{"formula": "unsupported (100) nanosheet comprising 8 cationic layers of t-HfO2 (P42/nmc)", "case": "indexed with a = 3.6 Å, b = 3.6 Å, c = 5.2 Å, 3 × (O → NH) per 37 Å² on each surface", "xc": "HSE06 on r²SCAN+rVV10 geometries", "remark": "this method missed its lab check; it may have no barrier to the lower form; sensitive to the arrangement of H; only metastable; the k-mesh can miss a band edge", "IE from the bulk valence band edge (two-face mean) [eV]": 6.04}
{"formula": "Ir", "sg": "Fm-3m", "case": "unsupported (110) film with a thickness of 0.68 nm, made, 5 layers of atoms, upper face decorated with ordered chlorine adatoms (9.5 nm⁻²), J ∥ [001], T = 300 K", "xc": "r²SCAN", "remark": "not checked against measurements; magnetic here, unlike the bulk, perhaps spuriously; functionals differ widely on its moments; the adsorbed atoms are so close that they probably repel and overlap", "width-normalized ballistic conductance at ΔEF = -0.2 eV [G₀/nm]": 9.38, "width-normalized ballistic conductance at ΔEF = -0.1 eV [G₀/nm]": 8.87, "width-normalized ballistic conductance at ΔEF = +0.1 eV [G₀/nm]": 9.61, "width-normalized ballistic conductance at ΔEF = +0.2 eV [G₀/nm]": 10.1}
{"formula": "tetragonal (P42/nmc) ZrO2 doped with 6.25 at.% Si (cation basis)", "case": "in-plane cell vectors of the polar phase's (001) plane scaled by -2% biaxial strain, own orientation of lowest energy, one special quasi-random Zr30Si2O64 cell", "xc": "r²SCAN+rVV10", "density (ρ) [g/cm^3]": 6.031, "effective IR-active phonon frequency [cm^-1]": 256}
{"formula": "amorphous Ga-Zn-O with Ga:Zn = 1:5", "case": "Zn atom (bonded to 4 O; 3.44 Å from the defect) at interstitial H (charge +1; as a hydroxyl; nearest metals Zn at 2.4 Å, Zn at 2.6 Å, Zn at 2.6 Å, Zn at 3.0 Å and Ga at 3.0 Å)", "xc": "LAK on r²SCAN geometries", "remark": "such values missed their lab check; a learned potential made the glass", "⁶⁷Zn quadrupole coupling constant (C_Q) [MHz]": 26.0}
{"formula": "Nb2Al", "sg": "P42/mnm", "xc": "RPBE//rev-vdW-DF2", "remark": "not checked against measurements", "harmonic formation free energy at 200 °C [eV atom⁻¹]": -0.272, "harmonic formation free energy at 300 °C [eV atom⁻¹]": -0.266, "harmonic formation free energy at 400 °C [eV atom⁻¹]": -0.261}
{"formula": "WO3", "sg": "P2_1/c", "case": "arsenic on the tungsten site", "xc": "HSE06", "remark": "this charge state isn't settled", "closest arsenic–oxygen distance, charge state -2 [Å]": 1.70, "As off-site displacement, q = -2 [Å]": 0.07}
{"formula": "wurtzite AlN containing 33.3 at.% scandium relative to total cations", "case": "(0001) layer, +2% biaxial strain, one quasi-random Al32Sc16N48 structure, lowest polarization-inversion path found with no constraint on the path, 48 formula units", "xc": "r²SCAN+rVV10", "VTS per cation [Å^3]": 23.21, "axial ratio c/a of the saddle-point configuration": 1.456, "calculated energy gap (at the transition state) [eV]": 2.88}
{"formula": "gaseous SnH3(OMe)", "case": "name: trihydrido(methoxo)tin", "xc": "r²SCAN-D4//ωB97X-D3(BJ)", "remark": "not checked against measurements; the ion is at best metastable", "adiabatic electron affinity [eV]": 0.19, "vertical photodetachment energy of the anion [eV]": 1.61}
{"formula": "gaseous OsI3⁻", "case": "quintet, anion of: osmium triiodide", "xc": "PBE0-D3(BJ)//ωB97X-D3(BJ)", "E(triplet) − E(quintet) [eV]": 0.52}
{"formula": "beta-Ga2O3", "case": "hydrogen at an interstitial site paired with germanium on the gallium site, charge 0, at a 4-fold site of Ga, C1 symmetry, atom: the defect's H, with 1 Ge and 1 Ga as neighbours", "xc": "r²SCAN", "bond angle θ(Ge-H-Ga) [deg]": 107}
{"formula": "polar orthorhombic Hf0.75Zr0.25O2 (space group Pca2₁)", "case": "zero stress, single Hf24Zr8O64 SQS, homogeneous polarization switching via the tetragonal phase", "xc": "r²SCAN+rVV10", "VTS per cation [Å^3]": 33.32, "calculated energy gap (at the transition state) [eV]": 4.99}
{"formula": "reaction of the HF2⁻ anion with TaO(OH)2–OTaO(OH)2 (model compound for Ta2O5) that cleaves the Ta–O linkage in water", "case": "3 additional explicit H₂O, etchant at 1 mol L⁻¹, path starting with binding of the new group at the metal center", "xc": "ωB97M-V/SMD//B3LYP-D4", "remark": "this method missed its lab check; rough, as its top isn't a saddle; the metal has fewer neighbors than in many solids, so may react far more easily than its film; the metal may hold too few waters; ωB97M-V's barriers on metals are below measured ones; forms with a further bridge, which can be much lower, were left out", "activation free energy at 25 °C (largest rise from the reactants or any earlier minimum) [kJ mol⁻¹]": 87.3, "log₁₀(k_TST/s⁻¹) per bond (25 °C, [etchant] = 1 M)": -2.5}
{"formula": "clean Ru(0001)", "case": "bis(ethylcyclopentadienyl)ruthenium adsorbed on a full inhibitor layer of isopropanol (bound by iPrOH → C3H7O* + ½ H2; 3.8 per nm²), slab cell with a surface area of 1.57 nm²", "xc": "transition-state theory on optB88-vdW//r²SCAN+rVV10", "remark": "not checked against measurements; with estimated vibrations", "common logarithm of k_des in s⁻¹ for the molecularly adsorbed species leaving intact at 150 °C": 10.0, "common logarithm of k_des in s⁻¹ for the molecularly adsorbed species leaving intact at 250 °C": 11.6, "common logarithm of k_des in s⁻¹ for the molecularly adsorbed species leaving intact at 350 °C": 12.7}
{"formula": "gas-phase DI channel e⁻ + VF5 → 2e⁻ + VF4⁺ + F", "xc": "ωB97M-V//ωB97X-D3(BJ)", "remark": "not checked against measurements", "0 K thermochemical threshold energy [eV]": 13.12}
{"formula": "clean Si(001)-2×1 with +1.5% in-plane biaxial strain", "case": "reaction As (adatom) + Si (top layer) → As (top layer) + Si (adatom) (an adatom's exchange into the top layer), lateral cell area of 2.44 nm²", "xc": "rev-vdW-DF2//r²SCAN+rVV10", "remark": "not checked against measurements; a bare dimer is flat rather than buckled in some state; on this stretched face a flat dimer may be lower", "net energy change on reaction, ΔE [eV]": -0.30}
{"formula": "H interstitial in low-density amorphous InGaZnO4 (5.53 g/cm³)", "case": "in charge state -1, bonded as H–O(In)3 with O–In distances 2.20, 2.38, 2.50 Å, next O 1.77 Å from H", "xc": "r²SCAN", "remark": "a learned potential made the glass; this method's wavenumbers just missed their lab check", "ω(O-H), harmonic stretch [cm^-1]": 3369, "interatomic distance of the O–H bond [Å]": 0.982, "Bader charge on H [e]": 0.60}